DFT results

tusionite (MnB₂SnO₆), point defect Si_{B}, 1/8 substitution / HSE / calculated largest energy gap near the Fermi level 1.822 eV / calculated gap between the highest occupied and lowest unoccupied levels 1.075 eV / M_tot per cell 19 μ_B / maximum local spin moment 4.456 μ_B
Cs2InCrBr6 (Fm-3m), neutral O interstitial, 30-atom cell / HSE (remark: not the ground state) / calculated largest energy gap near the Fermi level 2.018 eV / calculated gap between the highest occupied and lowest unoccupied levels 2.018 eV / M_tot per cell 11 μ_B
YAgSSe (Cmm2), neutral S-on-Se antisite, 32-atom cell / TM / calculated largest energy gap near the Fermi level 1.115 eV / calculated gap between the highest occupied and lowest unoccupied levels 1.115 eV
wurtzite InN (P63mc), Na substituting for In, 1 in 24 / r2SCANh / calculated largest energy gap near the Fermi level 0.423 eV / calculated gap between the highest occupied and lowest unoccupied levels 0.423 eV / M_tot per cell 2 μ_B / maximum local spin moment 0.504 μ_B; vs experiment: undoped InN (wurtzite, P63mc): band gap 0.7 eV (298 K, approximate)
In₂AlAsSb₂ (Pm), neutral point defect In_{Al} (next to 2 As and 2 Sb), 24 atoms/cell / PBE0-1/3 / calculated largest energy gap near the Fermi level 1.637 eV / calculated gap between the highest occupied and lowest unoccupied levels 1.637 eV
hexagonal lithium cadmium borate, point defect In_{Cd}, 1/6 substitution / TASK / calculated largest energy gap near the Fermi level 3.316 eV / calculated gap between the highest occupied and lowest unoccupied levels 0.000 eV
Mg₂IrInO₆ (R3), neutral point defect Irᵢ, 40 atoms/cell / HSE (remark: not the ground state) / calculated largest energy gap near the Fermi level 1.021 eV / calculated gap between the highest occupied and lowest unoccupied levels 0.830 eV / M_tot per cell 3 μ_B / maximum local spin moment 0.590 μ_B
Sc₃In₂Al₃N₈ (P3m1), neutral point defect V_{N} (next to 3 Al and 1 In), 48 atoms/cell / r²SCAN / calculated largest energy gap near the Fermi level 1.579 eV / calculated gap between the highest occupied and lowest unoccupied levels 0.000 eV